[HSE06] tetragonal SiSn [I-4], As_Si (next to 4 Si), 1-in-15 replacement (remark: doubtful: it includes the strain energy of another functional's geometry): substitution energy = 0.89 eV
[PBEsol] LaZnGa3 [P-1], neutral Ga vacancy (5-fold site), 30-atom cell: density of states within about 0.4 eV of the Fermi level = 0.370 states/eV per atom
[HSE06] rhombohedral AlGa7As7Sb [R3m]: calculated widest gap near the Fermi level = 0.524 eV, calculated gap between filled and empty levels = 0.524 eV
[r2SCAN-L] tetragonal Al6CuCoPt4 [I4/mmm]: density of states within about 0.4 eV of the Fermi level = 0.358 states/eV per atom
[HSE06] Rb3AuSn4 [Pmmn]: calculated smallest direct gap = 1.254 eV
[rVV10] VOF3 [Cmc21], sheet, 2 layers: electron affinity = 6.87 eV
[HISS+SOC] SC16 GaAs [Pa-3]: calculated widest gap near the Fermi level = 0.231 eV, calculated gap between filled and empty levels = 0.231 eV [expt.: GaAs (phase not stated): band gap = 1.4 eV (direct, absorption edge)]
[r2SCAN+SOC] tetragonal Al2InNP2 [I-4m2], (100) surface, 7.5 Å thin film: ionization potential = 4.95 eV
[PBEsol] Zr2SiGeO8 [I-4m2]: formation energy = -2.90 eV per atom
[GAM] Ti2Ir2NiCuGa2 [P-4m2], neutral Ir-on-Cu antisite, 32-atom cell: density of states within about 0.4 eV of the Fermi level = 0.646 states/eV per atom
[rev-vdW-DF2] monoclinic Hg2SO4 [P2/c], v_S (q = 0), 28-atom supercell, referenced to the pure elements: formation energy = 7.97 eV
[HSE06] trigonal ZnCd7Se5Te3 [P3m1], O_i (q = 0), 48-atom supercell, referenced to the pure elements: formation energy = 0.06 eV
[PBEsol] cubic perovskite Rh3ScB: density of states within about 0.4 eV of the Fermi level = 0.515 states/eV per atom
[PBEsol] orthorhombic Pt2W [Immm]: density of states within about 0.4 eV of the Fermi level = 0.508 states/eV per atom
[PBE0-1/3] tetragonal MnLiNaI4 [I-4]: shear modulus (Hill average) = 2.50 GPa, Young's modulus (Hill average) = 6.67 GPa, elastic constant C11 = 9.03 GPa, elastic constant C12 = 4.53 GPa, elastic constant C13 = 6.00 GPa, elastic constant C33 = 8.43 GPa
[vdW-DF-C09] CsMnCrF6 [P312], neutral Mn interstitial, 27-atom cell: net spin moment of the cell = 31 μB, largest spin moment on one atom = 4.587 μB